The 119Sn Mössbauer spectrum of In6SnBi in P4/mmm was studied in r²SCAN, where its isomer shift against CaSnO3 or SnO2 (Sn) equals 2.79 mm/s, its quadrupole splitting (Sn) equals -0.31 mm/s, its field gradient Vzz (Sn) equals 3.70 ×10²¹ V/m² and its field gradient's asymmetry (Sn) equals 0.00.
C17H21N in No. 2 was studied in r2SCAN+rVV10 shifted to the HSE06 gap, where its refractive index at 589 nm (at 15° from c) equals 1.62, its refractive index at 589 nm (at 28° from a) equals 1.75 and its refractive index at 589 nm (at 34° from b) equals 1.82.
Within r²SCAN, Cs3Sr2PuO6 in C2/m is found to have a hole mass (along b) of 9.7 m_e, a hole mass (at 6° from c) of 15 m_e and a hole mass (at 6° from the normal to the bc plane) of 31 m_e.
Within r2SCAN+U shifted to the HSE06 gap, Co3YBa4O12 in No. 8 is found to have a refractive index at 589 nm (along b) of 2.60, a refractive index at 589 nm (at 14° from c) of 2.71 and a refractive index at 589 nm (at 34° from a) of 2.84.
Within r²SCAN, WY2Ba3O9 in No. 71 is found to have an electrons per atom (filled shells, O 2p) of 5.1 and a band centre from the valence band top (filled shells, O 2p) of -2.28 eV.
Cs3Fe2Br9 in P63/mmc was studied in r2SCAN+U+rVV10, where its shear modulus equals 8.9 GPa, its Young's modulus equals 22.5 GPa, its Poisson ratio equals 0.26, its density equals 4.47 g/cm³, its hydrostatic bulk modulus equals 15.9 GPa and its universal anisotropy index equals 0.25.
Within r²SCAN, Ru2Ca2GeSi in No. 99 is found to have a states at the Fermi level per eV per atom of its element (Ca 3d) of 0.16, a states at the Fermi level per eV per atom of its element (Ru 4d) of 0.42, a states at the Fermi level per eV per atom of its element (Ge 4s) of 0.012, a states at the Fermi level per eV per atom of its element (Ge 4p) of 0.28 and a states at the Fermi level per eV per atom of its element (Si 3p) of 0.27.
Within r²SCAN, Ni6YSi4 in No. 187 is found to have a nearest neighbours (Ni–Si) of 2.28 Å and a nearest neighbours (Y–Si) of 2.90 Å.
TiUO5 in No. 15 was studied in r²SCAN, where its electrons per atom (filled shells, O 2p) equals 4.6 and its band centre from the valence band top (filled shells, O 2p) equals -2.30 eV.
Within HSE, CuI2Br4 in No. 1 is found to have a calculated band gap of 0.9 eV.
Within r2SCAN+U, Mo2FeCsO8 in No. 164 is found to have a mean spins with what they induce (Fe) of 5 μB.
Mg9YSr2 in No. 166 was studied in r²SCAN, where its mean Bader charge (Sr) equals 1.18 e, its mean Bader charge (Y) equals 1.31 e and its mean Bader charge (Mg) equals -0.41 e.